First-principles data

FeCoPt2Ni3 intermetallic in No. 10 was studied in r²SCAN, where its net spin moment equals 1.09 Bohr magnetons per atom.
A neutral Hf-on-Ge antisite in HfRh6Ge3P in P-6m2 (33-atom cell) was studied in GGA-PBEsol, where its average DOS within approximately ±0.4 eV of the Fermi level equals 0.458 states/eV per atom.
Sc substituting for Cd in chalcopyrite CdSnP2 in I-42d (1 in 8) was studied in r²SCAN (remark: doubtful), where its net μ_spin per cell equals 0.407 μ_B and its maximum site-projected spin moment equals 0.126 μ_B.
A (10-10) surface slab of PrCd2 intermetallic (about 9 Å thick, with lithium in place of the outermost cadmium) was studied in r²SCAN, where its calculated bandgap energy equals 0.00 eV.
Within HSE06+D3, a nanosheet of ordered SnS1.5Se0.5 in No. 12 (2-layer-thick film) is found to have an energy of cleavage of 0.21 J m⁻².
A (0 0 1) slab of hafnium titanium antimonide (HfTi2Sb) in No. 63 (film 5.9 angstroms in thickness) was studied in r²SCAN, where its mean nearest-neighbour distance equals 2.774 angstrom, its z_max − z_min of the slab's atomic positions equals 4.284 angstrom and its separation of the closest pair of atoms equals 2.690 angstrom.
Cr16CoNi in C2/m was studied in BEEF-vdW, where its net spin moment equals 0.18 Bohr magnetons per atom.
A (1 1 0) slab of Ta8Zn intermetallic in No. 139 (film 13.6 angstroms in thickness) was studied in r²SCAN, where its mean nearest-neighbour distance equals 2.778 angstrom, its z_max − z_min of the slab's atomic positions equals 11.23 angstrom and its separation of the closest pair of atoms equals 2.757 angstrom.
A (1 1 0) slab of MoPt2 intermetallic in No. 71 (film 13.5 angstroms in thickness) was studied in GGA-PBEsol, where its calculated bandgap energy equals 0.00 eV.
CoPdZn6 intermetallic in No. 123 was studied in r²SCAN, where its average DOS within approximately ±0.4 eV of the Fermi level equals 0.478 states/eV per atom.
Within GGA-PBEsol, a neutral oxygen vacancy (site 2 of 2) in barium ruthenium aluminum oxide (Ba2RuAlO6) in No. 166 (supercell of 40 atoms) (remark: not the ground state; doubtful: the moment doesn't fit the electron count, so bands are partly filled on this k-mesh) is found to have a net μ_spin per cell of 9.509 μ_B and a maximum site-projected spin moment of 1.476 μ_B.
In3AlP3As in No. 8 was studied in r²SCAN, where its lattice parameter along the a axis equals 28.06 angstrom, its lattice constant b equals 4.124 angstrom and its unit-cell parameter c equals 7.140 angstrom.
Neutral interstitial copper in rubidium calcium chloride (RbCa2Cl5) in No. 71 (supercell of 32 atoms) was studied in HSE, where its displacement d_max of the most displaced host atom equals 0.379 angstrom.
A (10-11) slab of Mg3Ni2In2 intermetallic in No. 166 (film 11.5 angstroms in thickness) was studied in r²SCAN, where its average DOS within approximately ±0.2 eV of the Fermi level equals 0.445 states/eV per atom.
Within GGA-PBEsol, Ni2Ge3O8 in No. 12 is found to have a shear modulus (VRH average) of 74.34 GPa, a polycrystalline Young's modulus (Hill) of 192.9 GPa, a maximum site-projected spin moment of 1.556 μ_B, a Poisson's ratio (Voigt–Reuss–Hill average) of 0.298, an isotropic aggregate VP of 6.644 km/s and a transverse sound velocity vt of the polycrystalline aggregate of 3.567 km/s.
Within r²SCAN+rVV10, neutral antisite cobalt on the magnesium sublattice (next to 12 Co, 3 Mg and 1 Nb) in Mg3NbCo8 intermetallic in No. 156 (36-atom simulation cell, with respect to the elemental phases) (remark: doubtful: it includes the strain energy of another functional's geometry) is found to have a defect formation energy of 0.52 eV.
Within HSE, Ge5Si in P-62m is found to have a calculated minimum direct energy gap of 0.587 eV.
Within GGA-PBEsol, YGa3Al2 in P-3m1 is found to have an atomic volume of 18.2 Å3/atom.
Within HSE, FeRh4AuGa2 intermetallic in No. 123 (remark: doubtful: it relaxed to a cell whose proportions differ from the given one's by over 8%) is found to have a calculated bandgap energy of 0.00 eV.
Within HSE, neutral antisite silver on the scandium sublattice in Sc2IrAg intermetallic in No. 225 (supercell of 32 atoms) is found to have an average DOS within approximately ±0.4 eV of the Fermi level of 0.460 states/eV per atom.
Ti2VPd8 intermetallic in No. 12 was studied in SevenNet-0 (machine-learned potential) (remark: doubtful: it relaxed to a cell whose proportions differ from the given one's by over 8%; without LO-TO splitting), where its highest Γ-point phonon frequency equals 205 cm^-1.
Within r²SCAN, barium substituting for potassium in potassium iridium oxide (K3Ir2O6) in No. 148 (substitution level 1/12) is found to have a lattice parameter along the a axis of 10.81 angstrom, a unit-cell parameter c of 10.61 angstrom, an avg. dopant–NN distance (6 neighbors) of 2.683 angstrom and a change in average atomic volume of 0.095 %.
Neutral antisite gallium on the zirconium sublattice (15-fold site) in zirconium gallium oxide (Zr3GaO) in No. 63 (supercell of 30 atoms) was studied in r²SCAN+D3(BJ)+SOC, where its average DOS within approximately ±0.4 eV of the Fermi level equals 0.530 states/eV per atom.
Pt substituting for Au (next to 2 Au, 2 In and 3 Sn) in Au4InSn2 in Pbam (1 in 16) was studied in MS1 (remark: doubtful: it includes the strain energy of another functional's geometry), where its substitution energy equals -0.32 eV.